{"formula": "a-InGaZnO₄ (cooling rate 3 K/ps)", "case": "Ga atom (bonded to 4 O; 1.85 Å from the defect) at an O vacancy (charge +2; the missing O was bonded to 2 Ga and 1 Zn; nearest metals Ga at 1.9 Å, Zn at 1.9 Å, Ga at 2.0 Å, Zn at 3.2 Å and Zn at 3.3 Å)", "xc": "DFT-r2SCAN", "remark": "not checked against measurements; a learned potential made the glass; without the cell's charged background, about 0.2 eV higher per unit of positive charge; with the core hole its sign may differ", "initial-state Ga 1s binding-energy shift (relative to its element's mean in the defect-free film) [eV]": -0.02, "initial-state Ga 1s binding-energy shift (relative to the same atom without the defect) [eV]": -0.07}